crystal; symmetry; functional; reflectivity for light of wavelength 450 nm [%]; reflectivity for light of wavelength 550 nm [%]; reflectivity for light of wavelength 633 nm [%]; reflectivity for light of wavelength 650 nm [%]
Sr2Au2Ge; C2/m; r2SCAN; 44; 51; 53; 55
VPt7; I4/mmm; r2SCAN; 68; 70; 74; 74
Ta₃W₂Mo; Cmmm; r2SCAN; 49; 48; 54; 56
CaAl₂Sn₂; P3̄m1; r2SCAN; 61; 53; 51; 51